Simulation summary

| Compound | Space group | Case | Functional | Result |
|---|---|---|---|---|
| SrNiCu₂Ga₄ | No. 166 | - | AM05 | DOS near EF (about ±0.2 eV) 0.357 states/eV per atom |
| Sc6GeS5 | C2/m | - | HISS | DOS near EF (about ±0.4 eV) 0.340 states/eV per atom |
| Co₂Ag₅Al | No. 99 | - | PBEsol+DMFT | maximum dynamically screened moment of a d shell in the paramagnetic state 1.884 Bohr magnetons; highest instantaneous on-site magnetic moment of the d electrons 1.973 Bohr magnetons |
| BeTlCl₃ | No. 12 | (110) slab, d_slab = 13.6 Å | r²SCAN | VBM depth below vacuum 7.21 eV |
| NbW₅Mo₄ | No. 123 | (110) slab, d_slab = 4.5 Å | GGA-PBEsol | E_vac − EF 4.60 eV |
| Cd₂ZnSe₃ | No. 36 | - | HSE | volume per atom 26.9 Å3/atom |
| CaBi₂RuO₆ | No. 146 | neutral missing Bi atom (site 1 of 2), supercell of 30 atoms | GGA-PBEsol | DOS near EF (about ±0.4 eV) 0.286 states/eV per atom; spin polarisation in the vicinity of the Fermi level 0.52 %; cell spin magnetic moment 8.291 Bohr magnetons; largest single-site spin moment (m_max) 1.524 Bohr magnetons |
| Ag₂ZrCl₆ | No. 148 | (10-11) slab, d_slab = 10.9 Å | r²SCAN | electron affinity (EA) 4.31 eV |